Task: estimate the ωB97M-V//ωB97X-D3(BJ) result for the gas-phase dissociative ionization e⁻ + iPr-amd → CH3CNCH(CH3)2 + NiPr⁺ (rearranged) + 2 e⁻ (parent molecule: the neutral radical of the N,N'-diisopropylacetamidinato ligand) (remark: not checked against measurements).
Answer: thermodynamic threshold (T = 0 K) 9.88 eV

Task: estimate the r²SCAN-D4//ωB97X-D3(BJ) result for electron ionization of gaseous InH2(OH) with neutral loss of InH2 to leave OH⁺ and 2 free electrons (remark: not checked against measurements).
Answer: thermodynamic threshold (T = 0 K) 16.80 eV

Task: estimate the r²SCAN-D4//ωB97X-D3(BJ) result for the gas-phase dissociative ionization e⁻ + CF3CH=CF2 → CF2=CH + CF3⁺ + 2 e⁻ (parent molecule: 1,1,3,3,3-pentafluoropropene).
Answer: thermodynamic threshold (T = 0 K) 13.55 eV

Q: What does B2GP-PLYP-D3(BJ)//ωB97X-D3(BJ) give for the ZrH2 + Cl⁺ + 2e⁻ channel in the electron ionization of gas-phase ZrH2Cl (remark: not checked against measurements; a structure keeps a stray imaginary mode)?
A: The thermodynamic threshold (T = 0 K) is 18.28 eV.

Q: What does r²SCAN-D4//ωB97X-D3(BJ) give for the gas-phase dissociative electron attachment e⁻ + Ge(CH2tBu)Cl3 → GeCl3 + CH2tBu⁻ (remark: not checked against measurements)?
A: The thermodynamic threshold (T = 0 K) is 3.00 eV.

Task: estimate the ωB97M-V//ωB97X-D3(BJ) result for the gas-phase ion-pair formation e⁻ + MoCp2H2 → MoCpH2⁺ (rearranged) + Cp⁻ + e⁻ (remark: not checked against measurements).
Answer: thermodynamic threshold (T = 0 K) 9.74 eV

Task: estimate the CCSD(T)//ωB97X-D3(BJ) result for the gas-phase dissociative ionization e⁻ + SeH(OMe) → SeH⁺ + OCH3 + 2 e⁻ (remark: not checked against measurements).
Answer: thermodynamic threshold (T = 0 K) 11.93 eV

Q: What does ωB97M-V//ωB97X-D3(BJ) give for the gas-phase dissociative ionization e⁻ + RuOBr2 → RuOBr + Br⁺ + 2 e⁻ (remark: not checked against measurements; a ground state's spin is unsure)?
A: The thermodynamic threshold (T = 0 K) is 14.57 eV.

Task: estimate the PBE0-D3(BJ)//ωB97X-D3(BJ) result for the gas-phase dissociative electron attachment e⁻ + HfCpH → HfH + Cp⁻ (remark: not checked against measurements; a ground state's spin is unsure; a structure keeps a stray imaginary mode).
Answer: thermodynamic threshold (T = 0 K) 2.89 eV

Task: estimate the PBE0-D3(BJ)//ωB97X-D3(BJ) result for the gas-phase dissociative electron attachment e⁻ + GaBr3(NHMe2) → GaBr2(NHMe2)⁻ + Br (remark: not checked against measurements).
Answer: thermodynamic threshold (T = 0 K) 1.50 eV

Task: estimate the ωB97M-V//ωB97X-D3(BJ) result for the gas-phase dissociative electron attachment e⁻ + InCl2(NEtMe) → InCl(NEtMe)⁻ + Cl (remark: not checked against measurements).
Answer: thermodynamic threshold (T = 0 K) 1.24 eV

Task: estimate the r²SCAN-D4//ωB97X-D3(BJ) result for the gas-phase dissociative electron attachment e⁻ + HfH2Cl → HfHCl⁻ + H (remark: not checked against measurements).
Answer: thermodynamic threshold (T = 0 K) 2.31 eV

Q: What does B2GP-PLYP-D3(BJ)//ωB97X-D3(BJ) give for the gas-phase dissociative electron attachment e⁻ + BMe(NMe2)2 → B(NMe2)2⁻ + CH3 (remark: not checked against measurements)?
A: The thermodynamic threshold (T = 0 K) is 4.34 eV.

Task: estimate the PBE0-D3(BJ)//ωB97X-D3(BJ) result for the gas-phase dissociative electron attachment e⁻ + GeMe3(CH2tBu) → GeMe3 + CH2tBu⁻ (remark: not checked against measurements).
Answer: thermodynamic threshold (T = 0 K) 3.21 eV

Task: estimate the PBE0-D3(BJ)//ωB97X-D3(BJ) result for the gas-phase ion-pair formation e⁻ + Hdmae → (CH3)2NCHCH2OH⁺ + H⁻ + e⁻ (parent molecule: 2-dimethylaminoethanol) (remark: not checked against measurements).
Answer: thermodynamic threshold (T = 0 K) 8.51 eV

Task: estimate the ωB97M-V//ωB97X-D3(BJ) result for the gas-phase dissociative electron attachment e⁻ + La(CF3)2 → La(CF3)⁻ (rearranged) + CF3 (remark: not checked against measurements; far from the other functionals; the neutral has a lower form).
Answer: thermodynamic threshold (T = 0 K) 1.06 eV